crystal & symmetry & case & method & remark & energy barrier E_b [eV] \\
\hline
Al8Mo3 & C2/m & jump of one host Mo atom into a neighboring Mo vacancy, 3.63 Å jump with fractional vector 0, -1, 0, from the 2a Mo site to an equivalent one, cell with β = 101° & RPBE & not checked against measurements; not relaxed in its magnetic state; another atom leaves its site on the way & 6.52 \\
gold & Fm-3m & jump of one solute Re atom into a neighboring Au vacancy, 2.92 Å hop along (0, 0.5, 0.5) in fractional coordinates & RPBE & not checked against measurements; sensitive to the k-points; not relaxed in its magnetic state; may depend on the cell's size & 1.03 \\